1. MgWSe4 (P2/c): vdW-DF2 formation energy per atom -0.52 eV per atom
2. tetragonal InFrO2 (I-42d, #122): HSE06 hybrid DFT calculated bandgap 3.10 eV